{"compound": "magnesium tin nitride", "space_group": "P3m1", "system": "biaxially strained by -3% in the (0001) plane", "method": "DFT (PBE)", "remark": "doubtful", "energy relative to the unstrained cell [meV/atom]": 22.23}
{"compound": "InGaNAs", "space_group": "Pm", "system": "uniaxial [010] strain of +0.5%", "method": "PBE+D4", "density of states within about 0.2 eV of the Fermi level [states/eV per atom]": 0.099}